Computed values

compound; symmetry; system; theory; remark; Eb to the dislocation (q = -1, Eb > 0 attractive) [eV]
elemental silicon (Si); Fd-3m; B_Si at the 30° Shockley partial, Burgers vector 1/6⟨112⟩, line along ⟨110⟩, glide plane (111), core structure: glide set, with its core atoms paired along the line, one defect per 15.4 Å of line; r²SCAN; this method missed its lab check; 0.25